Calculated properties

Q: What does harmonic transition-state theory on RPBE//rev-vdW-DF2 give for Ir(CH2CHCH2)3* dissociation to Ir(CH2CHCH2)2(CH2CCH2)* + H* on CH2CHCH2/Ir(211) with 2.2 CH2CHCH2 species/nm² (1.82 nm² cell) (remark: may be too fast, as any rise to the separated fragments isn't counted)?
A: The log10 γ (reaction probability per gas-phase collision with the surface, no blocking by the layer, 300 °C) is -24.0.

Task: estimate the harmonic transition-state theory on r2SCAN+rVV10//rev-vdW-DF2 result for RhF6* → RhF5* + F* on Rh(111) precovered with 23.8 B/nm² (1.01 nm² cell) (remark: the same calculation in rev-vdW-DF2 missed its lab check on clean surfaces' barriers; the layer has a lower arrangement that the search missed; the surface itself rearranges; counts from the reactant's rearranged layer; the slab's lower magnetic state isn't used; may be too fast, as any rise to the separated fragments isn't counted).
Answer: log₁₀ of the surface reaction probability per collision from the gas phase at 300 °C 0.0